DFT results

| compound | symmetry | system | functional | hole mass (harmonic mean over directions) [m_e] |
|---|---|---|---|---|
| YScB2O6 | R-3 | - | DFT (LDA) | 1.507 |
| Al$_{2}$PAs | No. 115 | fixed Ga$_{2}$PAs cell | DFT (PBE) | 0.278 |